First-principles data

Crystal  Space group  Theory  Magnetic moment [μB per atom]
Ni10O9(OH)2  P-3m1  r2SCAN+U+rVV10  0.00